W2MoS6, 2D slab | DFT (LDA) | CBM depth below vacuum 4.31 eV
PbGe (No. 216), (110) facet, 4.6 Å slab | DFT-PBE | CBM depth below vacuum 4.00 eV
1T-platinum disulfide, 2D slab, 4-layer | DFT (LDA) | CBM depth below vacuum 5.23 eV
Pb6S5Se (C2/m), (100) surface, 12.8 Å film | LAK | CBM depth below vacuum 3.11 eV
Cs4RbF5 (No. 12), (010) facet, 4.3 Å slab | DFT-PBE | CBM depth below vacuum 0.92 eV
rutile titanium dioxide (No. 136), (110) facet, 16.2 Å slab | DFT (LDA) | CBM depth below vacuum 6.03 eV [experimental value: TiO2 (rutile, P42/mnm): electron affinity 4 eV (single crystal, vacuum-reduced n-type, derived using Au work function 4.9 eV, Au Schottky barrier height)]
Bi2Te2Se (R-3m), sheet, 3 layers | PBE+D3(BJ) | CBM depth below vacuum 4.62 eV
Sb2Se3 (antimony triselenide) (No. 62), 2D slab, 2-layer | PBE0@PBE | CBM depth below vacuum 3.77 eV [experimental value: Sb2Se3 (Pnma): electron affinity 4.15 eV]